Task: estimate the r2SCAN result for SrSi2 (space group P-3m1).
Answer: lowest optical phonon at the zone centre (negative if imaginary) 152.3 cm⁻¹

Q: What does PBE give for an isolated sheet of WTe$_2$?
A: The ionization energy is 4.7 eV.

Q: What does PET-OMat-S (machine-learned potential) give for InGaNAs (space group Pmm2)?
A: The formation energy is 0.0 eV per atom.

Task: estimate the WC result for GeSiCSn (space group P3m1, No. 156).
Answer: density of states within about 0.2 eV of the Fermi level 0.178 states/eV per atom